{"compound": "*Al(CH3CH(CH2)CH3)3I → *Al(CH3CH(CH2)CH3)2I + *CH3CH(CH2)CH3 on Al3Ti(110) (Al-terminated)", "method": "RPBE//rev-vdW-DF2", "activation energy (Ea) relative to the adsorbed reactant state [eV]": 1.32}
{"compound": "the reaction Mo((CH3)3CN)* → Mo* + (CH3)3CN* on Mo(111)", "method": "r2SCAN+rVV10//rev-vdW-DF2", "remark": "the same calculation in rev-vdW-DF2 missed its lab check", "activation energy (Ea) relative to the adsorbed reactant state [eV]": 0.93}
{"compound": "dissociation of adsorbed CH3CNHCH2 into adsorbed CH3CNHCH and H on Ru(0001)", "method": "optB88-vdW//rev-vdW-DF2", "remark": "the same calculation in rev-vdW-DF2 missed its lab check", "activation energy (Ea) relative to the adsorbed reactant state [eV]": 0.38}
{"compound": "CH2CN* → CH2* + CN* on Si-terminated IrSi(011) (b < a < c)", "method": "optB88-vdW//rev-vdW-DF2", "remark": "the same calculation in rev-vdW-DF2 missed its lab check; the barrier may be far too high, as the path may not begin at the reactant's lowest pose", "activation energy (Ea) relative to the adsorbed reactant state [eV]": 1.47}
{"compound": "CH3OH(a) → CH3O(a) + H(a) on TiN(100)-N/Ti", "method": "r2SCAN+rVV10//rev-vdW-DF2", "remark": "the same calculation in rev-vdW-DF2 missed its lab check", "activation energy (Ea) relative to the adsorbed reactant state [eV]": 0.36, "ETS relative to the gas-phase reactant [eV]": -0.48}
{"compound": "fragmentation of the Si(CH3)3(OC(CF3)(CHC(CF3)(O))) adsorbate into surface-bound Si(CH3)2(OC(CF3)(CHC(CF3)(O))) and CH3 species on the iridium (111) surface", "method": "rev-vdW-DF2", "remark": "this method missed its lab check", "activation energy (Ea) relative to the adsorbed reactant state [eV]": 0.99, "ETS relative to the gas-phase reactant [eV]": -1.09}
{"compound": "the reaction SiH3* → SiH2* + H* on Ni/Si-terminated NiSi(010) (axes b < a < c)", "method": "RPBE//rev-vdW-DF2", "remark": "a pose with a barely broken bond is lower", "activation energy (Ea) relative to the adsorbed reactant state [eV]": 0.47}
{"compound": "the reaction Rh(acac)* → Rh(CH3C(O)CHC(CH2)O)* + H* on Si-terminated MnP-type RhSi(011) (axes b < a < c)", "system": "acac: acetylacetonate", "method": "r2SCAN+rVV10//rev-vdW-DF2", "remark": "the same calculation in rev-vdW-DF2 missed its lab check; the barrier may be too low, as DFT didn't follow the whole path; the top lies below the separated reactants or products", "activation energy (Ea) relative to the adsorbed reactant state [eV]": 0.47}
{"compound": "the reaction NO* → N* + O* on Si-terminated TaSi2(10-12)", "method": "rev-vdW-DF2", "remark": "this method missed its lab check; the surface itself rearranges", "activation energy (Ea) relative to the adsorbed reactant state [eV]": 0.31}
{"compound": "the reaction SiHCl2* → SiCl2* + H* on Ru/Si-terminated CsCl-type RuSi(110)", "method": "optB88-vdW//rev-vdW-DF2", "remark": "the same calculation in rev-vdW-DF2 missed its lab check", "activation energy (Ea) relative to the adsorbed reactant state [eV]": 0.46}
{"compound": "the reaction WF5* → WF4* + F* on Si-terminated tetragonal WSi2(112)", "method": "RPBE//rev-vdW-DF2", "remark": "further bonds break past the saddle", "activation energy (Ea) relative to the adsorbed reactant state [eV]": 0.11}
{"compound": "decomposition of adsorbed SiCl2CH2CHCH2 to adsorbed CH2CHCH2 and adsorbed SiCl2 on Co/Si-terminated CoSi(100)", "method": "r2SCAN+rVV10//rev-vdW-DF2", "remark": "the same calculation in rev-vdW-DF2 missed its lab check; the slab's lower magnetic state isn't used", "activation energy (Ea) relative to the adsorbed reactant state [eV]": 0.81}
{"compound": "MoOCl3(ads) → MoCl3(ads) + O(ads) on hexagonal MoSi2(10-11) (Si termination)", "method": "RPBE//rev-vdW-DF2", "remark": "the surface itself rearranges", "activation energy (Ea) relative to the adsorbed reactant state [eV]": 0.76, "ETS relative to the gas-phase reactant [eV]": -0.57}
{"compound": "elementary step hfac* → CF3C(O)CC(CF3)O* + H* over Rh(111)", "system": "hfac: hexafluoroacetylacetonate", "method": "optB88-vdW//rev-vdW-DF2", "remark": "the same calculation in rev-vdW-DF2 missed its lab check", "activation energy (Ea) relative to the adsorbed reactant state [eV]": 0.94}
{"compound": "AlH3Br(a) → AlH2Br(a) + H(a) on Al3Sc(111)-Al/Sc", "method": "rev-vdW-DF2", "remark": "this method missed its lab check; the saddle has no imaginary mode on a rigid slab; the saddle is mainly another motion than the bond's breaking", "activation energy (Ea) relative to the adsorbed reactant state [eV]": 0.01}
{"compound": "decomposition of adsorbed AlH(CH3)F to adsorbed AlHF and adsorbed CH3 on Al/Ir-terminated IrAl(110)", "method": "rev-vdW-DF2", "remark": "this method missed its lab check; a bond is so stretched that an adsorbate may be little more than its pieces", "activation energy (Ea) relative to the adsorbed reactant state [eV]": 0.95}